Calculated properties

According to PET-MAD-S 1.6 (machine-learned potential), trigonal Li₃AgAu₂At₆ (P31m, no. 157) has a formation energy of -0.6 eV/atom.

According to LDA, orthorhombic KVBr₅Cl (Imm2, no. 44) has a formation energy of -1.3 eV/atom.

According to PET-OMAD-S (machine-learned potential), hexagonal TaNbN₂ (P6̄2m, no. 189) has a formation energy of -1.4 eV/atom.

According to r2SCAN, hexagonal TiWN₂ (P6̄m2, no. 187) has a formation energy of -0.9 eV/atom.

According to r2SCAN+rVV10, D022 VNi3 (I4/mmm) has a formation energy of -0.2 eV/atom.

At the rSCAN level, monoclinic Ca₂In₃GaTe₈ (Pm, no. 6) (remark: doubtful: it includes the strain energy of another functional's geometry) shows a formation energy of -0.8 eV/atom.

At the PET-OMat-S (machine-learned potential) level, tetragonal Co₂Al₃ (I4/mmm, no. 139) shows a formation energy of -0.5 eV/atom.

At the HSE06 level, orthorhombic Hg₃Zn₂Se₂Te₃ (Imm2, no. 44) shows a formation energy of -0.5 eV/atom.

At the WC level, tetragonal Mg₃ZnSe₄ (I4̄2m, no. 121) (remark: doubtful: it includes the strain energy of another functional's geometry) shows a formation energy of -1.1 eV/atom.

At the r2SCAN+rVV10 level, orthorhombic SrCaMn₄Ge₄ (Cmmm, no. 65) shows a formation energy of -0.5 eV/atom.

At the LDA level, tetragonal Ti₂NbBi (P4/mmm, no. 123) shows a formation energy of -0.2 eV/atom.

According to r2SCAN-L, orthorhombic Au₂B (Pnnm, no. 58) has a formation energy of 0.5 eV/atom.